optB88-vdW on rev-vdW-DF2 geometries gives an ordered monolayer of the carboxylic acid C12H22O2 (R-COOH → RCOO* + ½ H2, R = undec-10-enyl) on (111) face of bare copper (grafting density 4.55 molecules/nm², 1 per simulation cell) (remark: this kind of calculation missed its lab check; such changes were mostly too negative; noisy by about 0.05 eV) a work function shift ΔΦ on coating of -0.64 eV.

optB88-vdW on rev-vdW-DF2 geometries predicts that an ordered monolayer of the alcohol C4H10O (R-OH → RO* + H*, R = butyl, H* on a surface anion) on bare (0001) surface of α-Al2O3 (grafting density 3.41 molecules/nm², 2 per simulation cell) (remark: this kind of calculation missed its lab check; such changes were mostly too negative; protons moved, so the layer isn't quite the equation's product; a surface atom has sunk, which raises the work function, and another form may be as low) has a ΔΦ (vacuum level shift, no band bending) of -0.34 eV.